crystal	space group	method	remark	result
B2MoSc	Amm2	DFT-LDA	-	density of states within about 0.2 eV of the Fermi energy 0.373 states/eV per atom; mean carrier speed at the Fermi energy 4.325 10⁵ m/s
antiperovskite Co3MgC	Pm-3m	HSEsol	-	density of states within about 0.2 eV of the Fermi energy 0.635 states/eV per atom; electron spin polarization in an energy window around E_F -58.82 %; maximum atom-resolved spin moment 1.603 Bohr magnetons
ordered In0.6Al0.4N	Imm2	r2SCAN meta-GGA	without LO-TO splitting	highest phonon wavenumber at q = 0 (without LO–TO splitting) 717 1/cm
Sc2Se2Te	Immm	DFT-LDA	without LO-TO splitting	highest phonon wavenumber at q = 0 (without LO–TO splitting) 261 1/cm